| compound | symmetry | system | theory | typical nearest-neighbor distance d(Ta–Ta) [Å] | typical separation of Ta from its nearest Ru neighbour [Å] | typical nearest-neighbor distance d(Ru–Ru) [Å] |
|---|---|---|---|---|---|---|
| Ru | #194 | randomly distributed Ta_Ru substitutional defects, 6.2 defects per 100 lattice sites | PBEsol | 3.57 | 2.64 | 2.61 |